Task: estimate the PBEsol on r²SCAN geometries result for the (111) ISF in ZnTe (space group F-43m) (with 10×10²⁰ free holes per cm³) (remark: not checked against measurements).
Answer: fault energy 22.0 mJ/m²

Task: estimate the transition-state theory on HSE06-D3(BJ)//r²SCAN+rVV10 result for H2 adsorbed on a full inhibitor layer of benzotriazole (bound by benzotriazole + OH* → C6H4N3* + H2O; 2.1 per nm²) on amorphous SiO2 surface with an OH density of 4.1 nm⁻² (1.45 nm² cell) (remark: r2SCAN+rVV10 missed its lab check on layers' densities and losses; one patch of a glass that a learned potential made; the slab has a lower form).
Answer: log10 of the rate constant of molecular desorption in s⁻¹ (150 °C) 12.1, log10 of the rate constant of molecular desorption in s⁻¹ (250 °C) 12.1, log10 of the rate constant of molecular desorption in s⁻¹ (350 °C) 12.1 and log10 of the rate constant of molecular desorption in s⁻¹ (450 °C) 12.1